Computed values

- TaW₈Mo₃ (space group C2/m, No. 12): r2SCAN (remark: metallic, and in good metals electrons carry most of the heat) B/G ratio 2.07, longitudinal sound velocity 5.40 km/s, shear sound velocity 2.93 km/s, average acoustic velocity 3.27 km/s, characteristic Debye temperature Θ 386 K, minimum lattice thermal conductivity κ_min 0.99 W/(m K)
- La₇GeBi₂N₂ (space group I4/mmm, No. 139): r²SCAN+rVV10 shear modulus G 33.5 GPa, elastic modulus 85.8 GPa, negative ratio of transverse to axial strain 0.28, theoretical density 7.42 g/cm³, incompressibility K 65.0 GPa, universal elastic anisotropy (A_U) 0.41
- CrNiRuGa (space group F4̄3m, No. 216): r2SCAN unscreened Drude plasma energy 2.54 eV, lowest-energy plasmon 15.96 eV, solar absorptivity of the opaque material 44 %, visible light transmittance of a 10 nm film 15 %, interband ε_2 averaged over 800–2500 nm 32
- YScNi₂Al (space group Imm2, No. 44): r2SCAN Y 4d PDOS at E_F (states/eV/Y atom) 0.52, Sc 3d PDOS at E_F (states/eV/Sc atom) 0.62, Ni 3d PDOS at E_F (states/eV/Ni atom) 0.44, Al 3p PDOS at E_F (states/eV/Al atom) 0.62
- TmTe₂ (space group P4/nmm, No. 129): r²SCAN+rVV10 ⟨q_Bader⟩(Tm) 1.77 e, ⟨q_Bader⟩(Te) -0.89 e
- NbPd4In (space group C2/m): r2SCAN formation energy per atom -0.44 eV atom⁻¹
- Ba₂RhN (space group P4/mmm, No. 123): r²SCAN+rVV10 ε_2^inter(3 eV) 4.1, ε_2^inter(5 eV) 3.0
- Sr₃Pd₂As₃ (space group Cmcm, No. 63): r²SCAN+rVV10 optical absorption per unit volume of a small spherical particle in water between 400 and 700 nm 14 μm²/μm³, optical absorption per unit volume of a small spherical particle in water between 700 and 1350 nm 6.3 μm²/μm³
- Ru4Zn3 (space group I4/mmm): r2SCAN average Bader volume of Ru 14.7 Å^3, average Bader volume of Zn 12.1 Å^3
- LaFeIrO6 (space group P312): r²SCAN+U formation energy per atom -1.93 eV atom⁻¹
- La₂Cu₄Al₃Sn (space group P4̄m2, No. 115): r2SCAN plasma frequency 4.43 eV, Fermi velocity v_F (rms) 5.07 ×10⁵ m/s, product of electrical resistivity ρ and carrier mean free path λ 13.9 ×10⁻¹⁶ Ω m², minimum plasma frequency 3.54 eV, Drude plasma energy (maximum over directions) 4.82 eV, resistivity × MFP along the best axis 11.9 ×10⁻¹⁶ Ω m²
- Cs₂Cu₂ThSe₄ (space group C2/m, No. 12): r²SCAN + spin-orbit coupling magnitude of the valence-band spin splitting 0.00 meV, spin-splitting coefficient α_VB 0.00 eV Å, energy separation of the spin-split conduction bands 0.00 meV, k-linear conduction-band spin-splitting coefficient 0.00 eV Å
- Rb₃Pr₃P₄S₁₆ (space group P1̄, No. 2): r²SCAN+rVV10 m*_h (30° off [11̄1̄]) 1.6 m₀, m*_h (9° off [111]) 5.2 m₀, m*_h (22° off [011̄]) 9.9 m₀
- ZrVO₄ (space group P2/c, No. 13): r²SCAN+U principal component of the electric field gradient at the zirconium site -7.09 ×10²¹ V/m², (V_xx − V_yy)/V_zz at the Zr site 0.61, magnitude of C_Q(Zr) 30.2 MHz, Zr NQR frequency ν_NQR (highest line) 8.50 MHz, principal component of the electric field gradient at the vanadium site 4.85 ×10²¹ V/m², (V_xx − V_yy)/V_zz at the V site 0.48
- Y2Ni2Ag (space group P4/mbm): r2SCAN L* (CIELAB colour) 82, CIE a* -1, CIELAB b* 4, CIELAB chroma 4
- SrCeGe₂O₇ (space group C2, No. 5): r2SCAN hole effective mass along [010] 5.9 m₀, effective mass of holes in the [101̄] direction 6.2 m₀, m*_h (22° off [101]) 7.6 m₀
- Sc₆Zn₂Al (space group Immm, No. 71): r2SCAN ⟨q_Bader⟩(Sc) 1.08 e, ⟨q_Bader⟩(Zn) -1.95 e, ⟨q_Bader⟩(Al) -2.57 e
- CsRb(SeH)2 (space group I4/m): r²SCAN + spin-orbit coupling magnitude of the valence-band spin splitting 0.00 meV, spin-splitting coefficient α_VB 0.00 eV Å, energy separation of the spin-split conduction bands 0.00 meV, k-linear conduction-band spin-splitting coefficient 0.00 eV Å
- Ru₂Rh₃Pt (space group Cmcm, No. 63): r2SCAN formation energy per atom 0.01 eV atom⁻¹
- TiMnCo₂Rh₂Al₂ (space group P4̄m2, No. 115): r2SCAN principal component of the electric field gradient at the rhodium site -3.92 ×10²¹ V/m², (V_xx − V_yy)/V_zz at the Rh site 0.67
- Li₂Y₂US₆ (space group C2/m, No. 12): r2SCAN convex hull distance ΔE_hull 31 meV per atom, cohesive energy 5.15 eV atom⁻¹, theoretical density 4.12 g/cm³, energy of formation including the spin-orbit interaction -2.010 eV atom⁻¹
- SrAg2TeSe4 (space group Imma): r²SCAN+rVV10 atomic volume 24.6 Å³/atom
- Ti₄AlC₂Sb (space group P6̄m2, No. 187): r2SCAN ε_2^inter(0.5 eV) 70, ε_2^inter(0.75 eV) 47, ε_2^inter(1 eV) 32, ε_2^inter(1.25 eV) 28, ε_2^inter(1.5 eV) 26, ε_2^inter(2 eV) 15
- Li₃PmBi₂S₆ (space group C2/m, No. 12): r2SCAN m_h at 11° to [100] 0.26 m₀, effective mass of holes at 11° to the ab-plane normal 0.92 m₀, hole effective mass along [010] 1.2 m₀